First-principles data

At the HSE06+BSE level, RbAsF₄ (space group #5) shows an E_B of the lowest-lying direct exciton of 2.245 eV, an E_X (lowest bright state) of 4.052 eV and a refractive index at 589 nm including excitonic effects of 1.615.